Simulation summary

V_O near the a-Al₂O₃/a-SiO₂ interface, site in the amorphous Al₂O₃ film, 3.7 Å off interface 1, CN = 3 (Al) by HSE06 (remark: one site in one model; a metastable level; this method missed its lab check) → Et − Ev (+1/0), a-Al₂O₃ 2.57 eV, separation between the amorphous Al₂O₃ conduction-band edge and the +1/0 trap level, EC − Et 2.87 eV, Et − Ev (+1/0), a-SiO₂ 3.08 eV, separation between the amorphous SiO₂ conduction-band edge and the +1/0 trap level, EC − Et 4.39 eV